crystal & method & valence-band split-off energy [eV] & valence-band spin splitting Δ$_v$ [meV] & coefficient α of the SOC-induced valence-band spin splitting [eV Å] & spin splitting of the conduction band [meV] & spin-splitting strength α in the conduction band [eV Å] \\
\hline
cubic SrSnO$_3$ & r2SCAN + SOC & 0.018 & 0.00 & 0.00 & 0.00 & 0.00 \\